DFT results

o-hafnium oxide (Pca21), C_{O}–Zr_{Hf}, charge +1, spin 1/2, on the O site with 4 Hf at a mean 2.18 Å, about C1 symmetry, nucleus: Hf with 6 O at 2.05 to 2.24 Å and 1 C at 2.36 Å, 2.36 Å from the atom with the most spin
functional: r²SCAN on HSE06 geometries
remark: the electron may be partly the host's own; the isotropic part lacks core polarization
Hf-177 isotropic HFCC: 72.9 MHz
¹⁷⁷Hf anisotropic hyperfine parameter b (A∥ = a + 2b): 7.34 MHz